Simulation summary

Crystal  Space group  System  Functional  Remark  Work function Φ [eV]  expt.
Ge$_{4}$SSe$_{3}$  -  antimony-for-germanium substitution (site 1 of 3) in a sheet, 1 of 16 replaced  r2SCAN  doubtful  3.31  -
Sn$_{4}$Au$_{5}$(001) surface  I4/m, tetragonal  4.1 Å thin film  HSE06  -  4.28  -
AlCu$_{2}$Co$_{2}$(10$\bar{1}$1) surface  R$\bar{3}$m, rhombohedral  6.6 Å thin film  PBEsol  -  4.42  -
Lu2BiO2  -  (101) film, about 7 Å thick (on the ordered crystal's own axes), with La for the outermost Lu  r2SCAN  doubtful  1.79  -
NbZrSb(100) surface  Pnma, orthorhombic  7.3 Å thin film  optB88-vdW  -  3.15  -
Sc2ZnGa  -  (110) film, about 9 Å thick  r2SCAN  -  3.84  -
YMg$_{2}$As$_{2}$  -  thin (11$\bar{2}$0)-oriented layer, slab thickness of about 11 Å, indexed in the ordered cell, Mg atoms nearest the surface replaced with In  PBEsol  -  3.76  -
Sc$_{2}$N(11$\bar{2}$0) surface  P6$_{3}$mc, hexagonal  4.8 Å thin film  r2SCAN  -  3.04  -
PdRh$_{4}$Ta$_{5}$(101) surface  P4/mmm, tetragonal  11.2 Å thin film  vdW-DF3-opt2  -  4.41  -
V3Ru4Zn  R-3m  (11-20) surface, 8.4 Å film  PBEsol  -  4.90  -
NiB(110) surface  I4$_{1}$/amd, tetragonal  4.1 Å thin film  PBEsol  -  5.39  -
TiRuRhZn  P4mm  (110) surface, 8.6 Å film  HSE06  -  4.55  -
Sr2Ag  C2/m  (110) surface, 12.0 Å film  HSE06  -  2.51  -
NbTaCr$_{2}$C$_{4}$(11$\bar{2}$0) surface  R$\bar{3}$m, rhombohedral  4.6 Å thin film  HSE06  -  4.29  -
Al$_{4}$NiPtRu$_{2}$(11$\bar{2}$0) surface  R$\bar{3}$m, rhombohedral  10.5 Å thin film  MS-B86bl  -  4.83  -
ScTbGe  -  thin (001)-oriented layer, about 8 Å thick, with lutetium in place of the outermost terbium  SCAN+rVV10  -  2.75  -
AlTa$_{2}$  -  thin (101)-oriented layer, about 10 Å thick, with gallium in place of the outermost aluminum  PBEsol  -  4.19  -
Al$_{2}$Pt$_{4}$YMg  -  thin (11$\bar{2}$0)-oriented layer, ~9 Å thick, indexed on the ordered crystal's axes  HISS  -  4.42  -
NiCo(10$\bar{1}$1) surface  P$\bar{3}$m1, trigonal  8.2 Å thin film  PBEsol  -  4.71  -
NiPS(110) surface  P2$_{1}$/c, monoclinic  7.7 Å thin film  HSE06  -  5.25  -
Al$_{3}$RhNb$_{2}$(10$\bar{1}$0) surface  P6$_{3}$/mmc, hexagonal  13.5 Å thin film  r²SCAN+SOC  -  3.92  -
Pt  P63/mmc  (10-10) surface, 9.5 Å film  r2SCAN  -  5.56  Pt (fcc (A1), Fm-3m): work function = 5.3 eV (thermionic)
CuPt(001) surface  I4$_{1}$/amd, tetragonal  15.2 Å thin film  HSE06  -  5.42  -
Rh2ZnIn5  P42/m  (001) surface, 7.1 Å film  vdW-DF3-opt2  -  4.30  -